First-principles data

r²SCAN predicts that a (10-10) film of V6Au (about 10 Å thick ({541} on the underlying cubic axes), with Mn for the outermost V) has a work function of 4.54 eV.
TASK gives the silver aluminum selenide (10-10) surface (space group R-3m) (film thickness 5.4 Å) a work function of 5.02 eV.